At the r2SCAN level, CoInRuZr [F-43m, #216] shows a formation energy of -0.3 eV per atom.